Calculated properties

We ran Boltzmann equation in r2SCAN on As₃₈B₃₈GeSi in P3, no. 143 (temperature: 300) and found that its average relative linewidth ⟨Γ/ω⟩ at 300 K from the r2SCAN phonon Boltzmann equation is 0.04 %.
When Al₂HgTe₄ in I4̄, no. 82 is calculated with r2SCAN+rVV10, the volume per atom is 32.3 Å^3/atom.
We ran derived from displacements and Berry phases for the dielectric response (r2SCAN+U) on Al₂FeO₁₂V₃ in C2/m, no. 12 and found that its frequency of the softest polar mode is 153 cm-1.
We ran DFT-HSE06 on BrO₄Y₃ in Cmcm, no. 63 and found that its calculated energy gap is 5.44 eV.
We ran at 0 K, r2SCAN on FO₅RbTaV in Cc, no. 9 and found that its maximum clamped Pockels coefficient r^S is 61.47 pm/V, its highest ratio of constant-strain n³r to relative permittivity along the field is 14.20 pm/V and its clamped n³r along the optimal direction is 507.1 pm/V.
Experiment gives TiO2 (phase not stated) a shear modulus of 112 GPa and a Young's modulus of 283 GPa (298 K, isotropic average from single-crystal elastic constants). We ran DFT-r2SCAN on ramsdellite TiO2 in Pnma and found that its shear modulus G is 60 GPa and its E is 147 GPa.
In the lab, Ga3Lu (Pm-3m) shows a superconducting temperature of 2.3 K. We ran anisotropic Eliashberg theory in r2SCAN on L12 Ga₃Lu and found that its anisotropic Migdal–Eliashberg critical temperature Tc calculated with r²SCAN is 2.3 K.
We ran DFT-r2SCAN on AlC₂NSi₂ in R3m, no. 160 (temperature: 300) and found that its κL along c at 300 K (r2SCAN-BTE) is 213.10 W/m·K.